When Hf0.5Zr0.5O2:Ho (Pca2₁, 12.5% cation-site substitution, 3.12% of O sites vacant for charge balance) (stress-free, one quasi-random Hf14Zr14Ho4O62 cell, lowest unconstrained path found for polarization reversal in 32 formula units) is calculated with r2SCAN+rVV10 (remark: not checked against measurements), the ΔE_sw (switching barrier) is 66.6 meV per formula unit.